Computed values

## CuYSrS3 (Cmcm)
r²SCAN results
highest polar longitudinal frequency: 321 cm-1

## layered antiperovskite Li7O2Br3 (I4/mmm)
r²SCAN results
highest polar longitudinal frequency: 615 cm-1

## ErCsSiS4 (P2_12_12_1)
r²SCAN and r²SCAN+rVV10 results
highest polar longitudinal frequency: 589 cm-1

## Al2Be3Si6O18 beryl
r²SCAN results
highest polar longitudinal frequency: 1296 cm-1